Simulation summary

At the PBE0-D3(BJ) level, the gas-phase reaction HfI4 + NH3 → HfI3(NH2) + HI (remark: not checked against measurements) shows a reaction entropy at 298 K and 1 bar of 37 J/(mol K).
At the PBEsol on rescaled r²SCAN geometries level, a free-standing 1.68 nm thick (100) film of PtSi (space group Pnma) (24 atomic layers, both faces Si-terminated and cut 0.96 Å above the next Pt layer, 300 K, current along [010]) (remark: not checked against measurements) shows a ballistic conductance per width (Fermi level shifted by -0.2 eV) of 9.32 G₀/nm, a ballistic conductance per width (Fermi level shifted by -0.1 eV) of 8.51 G₀/nm, a ballistic conductance per width (Fermi level shifted by +0.1 eV) of 7.18 G₀/nm and a ballistic conductance per width (Fermi level shifted by +0.2 eV) of 7.26 G₀/nm.
According to r²SCAN+rVV10, the reaction Si-O + NH3 → Si-NH2 + H-O of one molecule with one Si-O bond in densified amorphous SiO2 (at one 1.65 Å bond picked for a low transition state, with the attacked Si bonded to 4 O, and the leaving O to 2 Si at an angle of 123° to the bond) (remark: not checked against measurements; the glass is a bond-switching model) has an energy of the molecule beside the bond before it reacts (relative to the free gas and the empty glass) of -0.63 eV.
According to DD-PBE0 on r²SCAN geometries, an extra Mo atom in hydrogenated amorphous silicon nitride (SiN:H) with 20% H (charge +1, Fermi level at mid-gap, mean over cells' lowest sites) (remark: not checked against measurements; the glass is a bond-switching model) has a solution energy (against a free Mo atom) of -2.92 eV.
At the LAK on r²SCAN geometries level, an O atom (bonded to 3 In; 3.75 Å from the defect) at two interstitial H from a split H2 (charge 0; as one H on metal and a hydroxyl; the metals nearest to either H are Zn at 1.6 Å, Zn at 1.7 Å, In at 2.6 Å, Zn at 2.6 Å and In at 2.6 Å) in In-Zn-O in the amorphous phase (In:Zn at. ratio 2:1) (remark: such values missed their lab check; a learned potential made the glass) shows a quadrupole coupling C_Q of ¹⁷O of 2.21 MHz.
According to DFT-r2SCAN, a Zn atom (bonded to 4 O; 3.20 Å from the defect) at an O vacancy holding two H (charge 0; as two H on metals; the missing O was bonded to 3 Ga; nearest metals Ga at 2.1 Å, Ga at 2.3 Å, Ga at 2.9 Å, Zn at 3.0 Å and Ga at 3.2 Å) in amorphous In-Ga-Zn oxide (In:Ga:Zn = 1:4:1) (remark: not checked against measurements; a learned potential made the glass; includes a lasting rearrangement of the glass; with the core hole its sign may differ) has an initial-state Zn 1s binding-energy shift (relative to its element's mean in the defect-free film) of -0.08 eV and an initial-state Zn 1s binding-energy shift (relative to the same atom without the defect) of -0.01 eV.
According to DFT-r2SCAN, Cl bound to the Al vacancy in Ni<sub>2</sub>Al<sub>3</sub> (space group #164) (the lowest of the inequivalent Al sites, Cl next to 3 Al and 1 Ni, host Ni displaced off the lattice sites) (remark: rough, from a coarse k-mesh) has a relaxation volume of 5.2 Å³.
At the DD-PBE0 on HSE06 geometries level, Tc on Ga's site in InGaZnO4 (space group P2/m) (Ga and Zn ordered in rows, charge 0, spin 2, about Cs symmetry, nucleus: Ga with 5 O at 1.84 to 2.23 Å, 3.41 Å from the atom with the most spin, mean of 2 alike) (remark: the isotropic part lacks core polarization) shows an isotropic ⁶⁹Ga hyperfine coupling a of 29.9 MHz and an axial ⁶⁹Ga hyperfine coupling b (A∥ = a + 2b) of 1.24 MHz.
According to DFT-r2SCAN, an In atom (bonded to 6 O; to 5 O without the defect; 3.64 Å from the defect) at interstitial H (charge -1; as H on metal; nearest metals Zn at 1.7 Å, Zn at 1.9 Å, Zn at 2.5 Å, Zn at 2.8 Å and Zn at 3.1 Å) in amorphous In-Ga-Zn oxide (In:Ga:Zn = 2:1:3) (remark: not checked against measurements; a learned potential made the glass; usually not the lowest form at this charge; includes a lasting rearrangement of the glass; without the cell's charged background, about 0.2 eV higher per unit of positive charge; with the core hole its sign may differ) has an initial-state In 1s binding-energy shift (relative to its element's mean in the defect-free film) of -0.21 eV and an initial-state In 1s binding-energy shift (relative to the same atom without the defect) of -0.11 eV.
According to DFT-PBEsol, the band of the antisymmetric N-C stretch of CH3 bonded to N (mixed with the bend of CH bonded to two C and Hf; rock of CH3 bonded to N; the 3rd highest in wavenumber of 3 such; one mode per cell) at the reacting site after the step HfCp(NMe2)3 → Hf(C5H5)(NMe2)2* + NMe2* on clean (100) face of silicon with p(2×2)-ordered buckled dimers (1.2 nm² cell) (remark: the product may have lower forms) has a harmonic wavenumber of 1010 cm-1.
According to r²SCAN+rVV10 on rescaled PBEsol geometries, the close-packed steps (A and B in turn) on the (0001) surface of Ti (space group P63/mmc) (unreconstructed, one layer high) (remark: not checked against measurements; run without spin, though a magnetic state lies lower; fitted to a few narrow terraces) has a step-step repulsion coefficient A (in an energy per length of A/w² for terraces of width w) of 412 meV Å.
According to r²SCAN+rVV10, SiHCl<sub>3</sub> on Ge(100)-(2×1) bearing an OH–H pair on every dimer in the same-side (non-alternating) arrangement along the row (coverage 0.78 per nm², intact) (remark: at best metastable, as a reacted form is lower in r2SCAN+rVV10) has a deformation energy of the surface of 0.22 eV, a deformation energy of the adsorbate of 0.98 eV, an interaction energy of the deformed adsorbate and surface of -1.72 eV, a nonlocal dispersion term of the adsorption energy of -0.37 eV, a zero-point energy change on adsorption of 0.02 eV and a highest harmonic wavenumber of the adsorbate of 2247 cm-1.
According to RPBE//r²SCAN+rVV10, the reaction HBr(g) → Br(surface) + 1/2 H2(g) on initially clean ZrN(100) after adsorption of 1.2 Br atoms per nm² (0.84 nm² cell) (remark: not checked against measurements) has a mean reaction energy (from zero up to this coverage) of -2.12 eV.
According to ωB97M-V//ωB97X-D3(BJ), gaseous Co(MeCp)(C4H6)⁺ (cation of: (butadiene)(methylcyclopentadienyl)cobalt) has a ground-state spin multiplicity of 2.
According to r²SCAN+rVV10, a top Al atom (originally bonded to 5 F) carrying 2 py (py = pyridine) on α-AlF3(11-20) (1.39 nm² cell) (remark: a state may be metastable) has a Bader charge of the Al atom of 2.62 e, a total Bader charge of the ligands of 0.15 e, an outward displacement of the Al atom of 0.27 Å, a length of the Al atom's shortest bond to the surface of 1.76 Å and a number of the Al atom's remaining bonds to the surface of 4.
At the r²SCAN on r²SCAN+rVV10 geometries level, a Cl atom (bonded to 3 W of the surface; one of 3 alike) of reacted InCl3 (split into In (on W) and 3 × Cl (on W)) on bare W(110) surface (coverage 0.88 per nm²) (remark: other products may be lower) shows a Bader charge of Cl (ground state) of -0.63 e, a Bader charge of Cl (with the core hole, counting its charge) of -0.12 e, an adsorbate's gain of Bader electrons with the core hole (which overstates the charge transfer) of 0.54 and a range of the initial-state Cl 2p3/2 shifts over the like atoms (highest less lowest) of 0.12 eV.
According to DFT-r2SCAN, TaAl3 (space group I4/mmm) (D022 structure, in tension along [100], other stresses relaxed) has a Young's modulus (at small strain) of 227 GPa.
At the harmonic transition-state theory on r²SCAN+rVV10//rev-vdW-DF2 level, the surface reaction Al(CH<sub>3</sub>)<sub>3</sub>I(ads) + MoO<sub>2</sub>I(ads) → Al(CH<sub>3</sub>)<sub>2</sub>I(ads) + MoO<sub>2</sub>(CH<sub>3</sub>)I(ads) on Mo(111) (remark: the same calculation in rev-vdW-DF2 missed its lab check on barriers; a pose with a barely broken bond is lower; the path may rise further; only an estimate, as no saddle converged) shows a log10 of the forward rate constant in s⁻¹ (200 °C, per site at unit coverages) of -0.4, a log10 of the forward rate constant in s⁻¹ (300 °C, per site at unit coverages) of 1.9 and a log10 of the forward rate constant in s⁻¹ (400 °C, per site at unit coverages) of 3.5.
At the r²SCAN-D4/SMD//B3LYP-D4 level, NH<sub>4</sub>⁺-assisted Ge–Si cleavage by aqueous HF<sub>2</sub>⁻ in the Ge(SiH<sub>3</sub>)<sub>3</sub>-SiH<sub>3</sub> model of SiGe (3 further explicit waters, etchant at 1 mol/L, its parts already together, direct path with no adduct) (remark: this method missed its lab check; the change with temperature is unreliable; ωB97M-V's barriers for Ge and SiGe are far above those from measured etch rates) shows a log10 of the Eyring rate per bond in s⁻¹ (80 °C, 1 mol/L of preassociated etchant) of -15.5.
At the DFT-r2SCAN level, a Zn atom (with a share of the trapped electrons; neighbours O at 1.96, 2.02 and 2.03 Å; nearest metal Zn at 2.51 Å; 2.81 Å from the defect) at interstitial H (charge -1; as a hydroxyl; nearest metals Zn at 2.3 Å, Zn at 2.3 Å, Zn at 2.6 Å, Zn at 2.7 Å and In at 2.8 Å) in amorphous mixed oxide of indium, gallium and zinc in the atomic proportions 1:3:6 (remark: a learned potential made the glass; metals trap two of the electrons, and in HSE06 such forms are almost never as stable as charge +1) shows a gain of s electrons in the atom's sphere (relative to the same atom without the defect) of 0.06.
At the DD-PBE0 on HSE06 geometries level, the Fe-N pair (Fe<sub>Ga</sub>–N<sub>O</sub>) in β-Ga<sub>2</sub>O<sub>3</sub> (space group #12) (charge +1, spin 5/2, on the Ga site with 6 O at a mean 2.00 Å and the O site with 3 Ga at a mean 1.87 Å, about Cs symmetry, nucleus: O with 3 Ga at 1.82 to 2.06 Å and 1 Fe at 2.13 Å, 2.13 Å from the atom with the most spin, mean of 2 alike) shows an isotropic ¹⁷O hyperfine coupling a of -9.47 MHz, an axial ¹⁷O hyperfine coupling b (A∥ = a + 2b) of -2.66 MHz, a quadrupole coupling eQVzz/h of ¹⁷O of -2.88 MHz and a net spin on the atom (in its Voronoi cell) of 0.068 electrons.
At the DD-PBE0 on HSE06 geometries level, Mn on the Zr site in monoclinic ZrO<sub>2</sub> (space group #14) (charge +1, spin 2, about C1 symmetry, nucleus: Zr with 7 O at 2.04 to 2.28 Å, 3.14 Å from the atom with the most spin) (remark: hardly checked against measurements for such a metal; the isotropic part lacks core polarization) shows an axial ⁹¹Zr hyperfine coupling b (A∥ = a + 2b) of -0.51 MHz.
According to PBEsol on r²SCAN geometries, Ta on the Zr site in ZrSi<sub>2</sub> (space group #63) (rich limits set by the pure elements or spontaneous vacancies, ignoring other compounds) (remark: not checked against measurements) has a solution energy (Zr-rich, Ta from bulk Ta) of 1.28 eV and a solution energy (Si-rich, Ta from bulk Ta) of -1.00 eV.
At the DFT-r2SCAN level, the Zn-H pair (Zn<sub>Al</sub>–H<sub>i</sub>) in AlN (net spin 1 μB at charge +1 and 0 μB at charge 0) (remark: one charge would lose its carrier to a band) shows a mass-weighted displacement ΔQ between the charge states (+1/0) of 0.92 amu^½ Å and a largest displacement of an atom between the charge states (+1/0) of 0.08 Å.